[r2SCAN+rVV10] bare Ag(111), band of the antisymmetric deformation of CH3 bonded to N (mixed with the antisymmetric deformation of CH3 bonded to Si; the lower in wavenumber of 2 such; 2 modes per cell) at the reacting site after the step SiMe3(NMe2) → SiMe3* + NMe2*, 1.2 nm² cell (remark: such values missed their lab check in r2SCAN+rVV10; the product may have lower forms): ω_harm (intensity-weighted mean) = 1425 cm-1, harmonic frequency of the deuterated isotopologue (D replacing H) = 1027 cm-1
[DFT (r2SCAN)] amorphous Ga₂O₃, Ga atom (with a share of the trapped electrons; neighbours O at 1.93, 1.94 and 2.18 Å; nearest metal Ga at 2.45 Å; 2.33 Å from the defect) at an O vacancy (charge 0; the missing O was bonded to 3 Ga; nearest metals Ga at 2.1 Å, Ga at 2.1 Å, Ga at 2.3 Å, Ga at 3.0 Å and Ga at 3.2 Å) (remark: such values missed their lab check; a learned potential made the glass): gallium-71 quadrupolar coupling C_Q = 35.5 MHz, quadrupolar asymmetry parameter η_Q = 0.72
[ωB97M(2) with measured sublimation enthalpies] reaction Ti(N(CH3)2)4(g) → Ti(s) + 4 HCN(g) + 2 H2(g) + 4 CH4(g) (remark: the same calculation in ωB97M-V missed its lab check): heat of reaction at 298 K (ΔH) = 4.80 eV
[r2SCAN+rVV10] GaN(0001) (0.75 ML NH₂ and 0.25 ML NH₃ filling the Ga top sites) + 5.7 HF adsorbed per nm², removal of one surface atom as GaF3(g), 1.05 nm² surface cell (remark: not checked against measurements; an upper bound; the polar slab has an unscreened field): lowest removal energy found among the sites, with any ligands supplied by the surface = 5.30 eV
[rev-vdW-DF2] adsorbed SiHI₂ on the Co/Si-terminated (100) surface of CoSi at a cyclopentadienyl precoverage of 1.9 nm⁻², surface cell area 1.56 nm² (remark: this method missed its lab check on clean surfaces; the clean surface's cell may differ in width): change in adsorption energy relative to the clean surface (positive = weaker binding) = 0.23 eV
[RPA on r2SCAN's orbitals] Ag atom inserted into amorphous Ta₂O₅, q = +1 e, averaged over the simulation cells (remark: not checked against measurements; a learned potential made the glass; a lower path may be missing; from 1 of 3 cells): change from r2SCAN in the barrier to migrate 10 Å from the lowest site = 0.03 eV
[HISS] ordered Hf₀.₅Zr₀.₅O₂ (Pc), Y dopant on a Zr site (YZr), total magnetic moment 1 μB for q = 0 and 0 μB for q = -1 (remark: the same atoms are lower as another defect; the carrier changes its orbital on the way; the host also self-traps holes; such barriers missed their lab check, and real ones can be far lower): Marcus barrier for valence-band hole capture by the -1 charge state = 0.01 eV
[harmonic transition-state theory on r2SCAN+rVV10//rev-vdW-DF2] surface reaction SiH₃N(CH₃)₂(ad) → N(CH₃)₂(ad) + SiH₃(ad) on Si-terminated CoSi₂(111) after deposition of 16.1 Si atoms/nm², surface cell area 1.12 nm² (remark: the same calculation in rev-vdW-DF2 missed its lab check on clean surfaces' barriers; may be too fast, as any rise to the separated fragments isn't counted): log10 of the forward rate constant in s⁻¹ at 200 °C = 8.5, log10 of the forward rate constant in s⁻¹ at 300 °C = 9.3, log10 of the forward rate constant in s⁻¹ at 400 °C = 9.8, log10 of the reactive uptake coefficient per gas-surface collision at T = 300 °C = -1.1
[rev-vdW-DF2] reaction HfH(cyclo[CCHCHCHCH])Cp(NH)* → HfH(cyclo[CCHCHCHCH])(NH)* + (Cp)* on Hf/N-terminated HfN(100) (remark: this method missed its lab check; the saddle has no imaginary mode on a rigid slab; the barrier may be too low, as DFT didn't follow the whole path): E_a from the adsorbed reactant = 0.88 eV
[PBE0-D3(BJ)//ωB97X-D3(BJ)] gas-phase protolysis MoO2(acac)2 + HCl → MoO2(acac)Cl + Hacac, Hacac: acetylacetone (enol), acac: acetylacetonate (remark: the same calculation in ωB97M-V missed its lab check on activation energies): enthalpy barrier at 298 K with respect to the free reactants on the singlet potential energy surface = 28.2 kJ mol⁻¹
[PBEsol ΔSCF on r2SCAN+rVV10 geometries] bare TiN(100), O atom (bonded to C, and to Ti of the surface; one of 2 alike) of intact adsorbed RuCpEt(CO)2, coverage 0.86 per nm² (remark: its lab check passed, but had no case like this): O 1s core-level binding energy relative to E_F (calibrated against one experimental peak) = 532.14 eV
[PBEsol on HSE06 geometries] 4H-silicon carbide, Sc dopant on a Si site next to a B dopant on a C site (ScSi–BC), 4H polytype, charge -1, spin 1/2, on the hexagonal site of C and the quasi-cubic site of Si, about Cs symmetry, nucleus: C with 4 Si at 1.87 to 1.89 Å, 2.97 Å from the atom with the most spin, mean of 2 alike: ¹³C isotropic hyperfine parameter a_iso = 6.39 MHz, b(¹³C) (where A∥ = a + 2b) = 1.87 MHz, spin-up minus spin-down electron count in the atom's Voronoi cell = 0.016 electrons
[hybrid DFT (HSE06)] c-indium(III) oxide, Zn dopant on an In site next to a F dopant on an O site (ZnIn–FO), charge +1, spin 1/2, on the In site with 6 O at a mean 2.19 Å, about C1 symmetry, nucleus: F with 3 In at 2.18 to 2.35 Å, part of the defect, 3.65 Å from the atom with the most spin (remark: in a test radical the isotropic part was over 25% off the all-electron value): ¹⁹F isotropic hfc constant = -5.80 MHz, axial component b of the fluorine-19 hyperfine interaction (A∥ = a_iso + 2b) = -0.34 MHz
[RPBE//r2SCAN+rVV10] amorphous Si3N4 with 4.3 NH2 and 4.3 NH per nm², etch step (*N)2SiF2 + HF(g) → (*N)SiF3 + *NH (HF breaking the Si-N back bond, with a neighbouring group of the surface as the proton's relay; once the site has reacted with 1 HF), at the Si that starts bonded to F at 1.59, F at 1.61, N at 1.73 and N at 1.75 Å, whose 1.73 Å bond breaks, 1.16 nm² cell (remark: not checked against measurements; its edge-sharing tetrahedra may be unusually reactive; one patch of a glass that a learned potential made; one site of one small amorphous model; the surface is metastable, as it has a lower form): reaction energy from separated reactants to product = 0.42 eV
[ωB97X-D3(BJ)] the reactant complex of the gas-phase oxidative addition Ru(cod)(CO)2 + SiH2Cl2 → Ru(SiH2Cl)(cod)Cl(CO)2, singlet; cod: 1,5-cyclooctadiene: Si-Cl bond length (bond that breaks during the reaction) = 2.06 Å, Mayer bond order (MBO) of the Si–Cl bond cleaved during the reaction = 1.02, Ru-Si bond distance (bond that forms during the reaction) = 3.19 Å, bond order (Mayer) of the Ru–Si bond formed on going from reactants to products = 0.11, Ru-Cl bond distance (bond that forms during the reaction) = 2.60 Å, bond order (Mayer) of the Ru–Cl bond formed on going from reactants to products = 0.33
[r2SCAN on r2SCAN+rVV10 geometries] hydroxylated monoclinic ZrO2(-111), with 4.5 bridging OH per nm², C atom (bonded to 2 H, O and C; one of 3 alike) of intact adsorbed (3-aminopropyl)triethoxysilane, coverage 0.75 per nm² (remark: a bond of the surface opens): ground-state QTAIM charge of C = 0.58 e, net Bader charge of the core-ionized carbon atom, core-hole charge included = -0.56 e, Bader electron gain ΔN of the adsorbate in response to core ionization (overestimates the transferred charge) = 0.08, difference between the highest and lowest initial-state C 1s shifts of like atoms = 0.33 eV
[HSE06-D3(BJ)//r2SCAN+rVV10] ScF3(100) at its fivefold site, ligand transfer F* + AlCl(CH3)2 → Cl* + AlF(CH3)2, which hands Cl to a top Sc atom (originally bonded to 5 F; already with 1 Cl in place of as many F), 1.62 nm² cell (remark: not checked against measurements): E(most strongly bound state found) − E(separated reactants) = -2.42 eV
[HSE06 on r2SCAN geometries] a-InGaZnO₄ (low density, 5.24 g/cc), metal with a share of the trapped electrons at interstitial H (charge -1; with two electrons trapped on metals) (remark: such values missed their lab check; a learned potential made the glass; some sites may ionize in a larger cell; most sites include a lasting rearrangement of the glass; most sites are probably less stable than at charge +1): mean absolute ⁶⁷Zn quadrupolar coupling constant C_Q over 5 sites where that atom is Zn = 25.5 MHz, 5-site minimum of the magnitude of C_Q = eQV_zz/h for Zn-67 where the atom in question is Zn = 11.0 MHz, largest absolute ⁶⁷Zn quadrupole coupling constant C_Q among 5 sites occupied by Zn = 42.3 MHz, standard deviation (1σ) of the magnitude of the ⁶⁷Zn quadrupolar coupling constant C_Q over 5 Zn sites = 11.8 MHz
[rev-vdW-DF2] reaction TiCpCl3* → TiCl3* + (Cp)* on Al-terminated Al3Ti(110) precovered with 17.1 Al per nm², surface cell area 1.4 nm² (remark: this method missed its lab check on clean surfaces' barriers; the barrier may be too high, as the path starts above the reactants' lowest state; DFT didn't follow the whole path): E_a from the adsorbed reactant = 1.36 eV, apparent activation energy relative to the gas-phase reactant = 0.59 eV
[DFT (r2SCAN)] near-interface Cu_In in an a-HfO₂/a-In₃GaZn₂O₈ stack, at a depth of 0.6 Å in amorphous In₃GaZn₂O₈ from interface 2, 6-fold coordinated by O (remark: one site in one model; one charge is only metastable; the glass itself may hold the carrier; includes a wider rearrangement of the stack; involves a charge at which the stack's own anions bond to each other; not converged with the cell's size): (+1/0) charge transition level above the VBM of amorphous In₃GaZn₂O₈ = -0.55 eV
[rev-vdW-DF2] CH₂CH(CH₂)NH on Al-terminated NiAl(100): q_Bader(ads) = -2.27 e, work function shift on adsorption at 1 adsorbate per 1.0 nm² = -0.30 eV, highest harmonic vibrational frequency of the adsorbate = 3337 cm-1
[rev-vdW-DF2] Mo(110) with no preadsorbed species, band of the skeletal bend at O bonded to Al, C and two Mo (mixed with the rock of CH3 bonded to C; one mode per cell) at the reacting site after the step AlMe2(OiPr) → AlMe(OiPr)* + Me*, cell area 1.1 nm² (remark: such values missed their lab check in r2SCAN+rVV10; the product may have lower forms): harmonic frequency ω = 527 cm-1
[DFT (LDA)] Eu-substituted polar orthorhombic Hf₀.₅Zr₀.₅O₂ with Eu on 12.5% of cation sites and 3.12% of the O sites vacant to compensate it, zero stress, single Hf₁₄Zr₁₄Eu₄O₆₂ SQS, single domain, axis 1 ∥ long axis, axis 3 ∥ P (fluorite reference) (remark: not checked against measurements): e33 piezoelectric coefficient = -0.98 C/m2, e31 piezoelectric coefficient = 0.15 C/m2, e32 piezoelectric coefficient = -1.10 C/m2, e15 piezoelectric coefficient = 0.27 C/m2, e24 piezoelectric coefficient = 0.88 C/m2
[DD-PBE0 on HSE06 geometries] monoclinic hafnia, Ti dopant on a Hf site next to an Al dopant on a Hf site (TiHf–AlHf), charge 0, spin 1/2, about C1 symmetry, nucleus: Hf with 7 O at 2.04 to 2.26 Å, 3.65 Å from the atom with the most spin (remark: a lower, rearranged state exists; the isotropic part lacks core polarization): ¹⁷⁷Hf isotropic hyperfine parameter a_iso = -1.28 MHz, ¹⁷⁷Hf anisotropic hyperfine parameter b (A∥ = a + 2b) = -0.06 MHz
[DFT (r2SCAN)] amorphous GaZnO_x (Ga/Zn = 1/5), Ga atom (neighbours O at 1.84, 1.84 and 1.85 Å; H at 1.67 Å; nearest metal Zn at 3.04 Å; 1.67 Å from the defect) at an O vacancy holding one H (charge +1; as H on metal; the missing O was bonded to 1 Ga and 2 Zn; nearest metals Ga at 1.7 Å, Zn at 1.9 Å, Zn at 2.1 Å, Ga at 3.2 Å and Zn at 3.2 Å) (remark: not checked against measurements; a learned potential made the glass; without the cell's charged background, about 0.2 eV higher per unit of positive charge; with the core hole its sign may differ): ΔE_B(Ga 1s, initial state) with respect to the pristine-film Ga average = 0.69 eV, Ga 1s binding energy shift without final-state effects, relative to the same atom in the absence of the defect = 0.80 eV
[HSE06//r2SCAN+rVV10] pristine rutile SnO₂(110) after substitution of 2 Br for each of 0.8 O/nm², 1.29 nm² surface cell (remark: sensitive to the slab's thickness): ΔE_vac vs. the unmodified surface (referenced to the potential deep in the slab) = 0.06 eV
[DFT (r2SCAN)] F at the symmetric [1-100] tilt grain boundary with (11-23) boundary plane in hcp Ru, solute swapped for a Ru atom 1.0 Å from the plane of the boundary, one per 0.83 nm² of boundary area (remark: this method missed its lab check): impurity segregation energy with respect to the substitutional position in bulk Ru (negative = attractive) = -1.68 eV
[RPBE] orthorhombic nickel monosilicide (Pnma), N at a vacancy of Ni near Ni on Si's site (remark: not checked against measurements): formation energy relative to that of off-center N on Si's site = -0.18 eV
[TASK] Ga vacancy near the interface between Al₂O₃ and As-terminated In₀.₅Ga₀.₅As(001), 8.4 Å into In₀.₅Ga₀.₅As from interface 2, lower As-terminated (001) In₀.₅Ga₀.₅As against Al₂O₃, site bonded to 4 As (remark: one site in one model; a metastable level in HSE06; the same calculation in HSE06 missed its lab check): energy of the -1/-2 transition level relative to the valence-band edge of In₀.₅Ga₀.₅As = 0.08 eV, energy of the -2/-3 transition level relative to the valence-band edge of In₀.₅Ga₀.₅As = 0.50 eV
[r2SCAN+rVV10//rev-vdW-DF2] CH₂C(O)O(ads) → CHC(O)O(ads) + H(ads) on the Ir(100) surface (remark: the same calculation in rev-vdW-DF2 missed its lab check): E_a from the adsorbed reactant = 0.57 eV
[DFT (r2SCAN)] amorphous In-Ga-Zn-O (In:Ga:Zn = 3:2:1), O atom (bonded to 3 In; 2.64 Å from the defect) at interstitial H (charge -1; as H on metal; nearest metals Zn at 1.6 Å, In at 1.9 Å, In at 2.8 Å, Ga at 3.1 Å and In at 3.4 Å) (remark: such values missed their lab check; a learned potential made the glass; usually not the lowest form at this charge; includes a lasting rearrangement of the glass): ¹⁷O NMR quadrupolar coupling parameter C_Q = 5.40 MHz, quadrupolar asymmetry parameter η_Q = 0.41
[DFT (r2SCAN)] α-tellurium dioxide (P4₁2₁2), Mn dopant on a Te site (MnTe): Mn local moment for q = 0 (PAW sphere) = 2.69 μB, Mn local moment for q = -1 (PAW sphere) = 3.62 μB, Mn local moment for q = -2 (PAW sphere) = 4.46 μB